Within vdW-DF, Mg4IrCu (P4/mmm) is found to have a density of states within about 0.2 eV of the Fermi energy of 0.302 states/eV per atom.

A (010) thin film of TiRh2 (≈8-Å-thick layer) was studied in HISS, where its density of states within about 0.2 eV of the Fermi energy equals 0.430 states/eV per atom.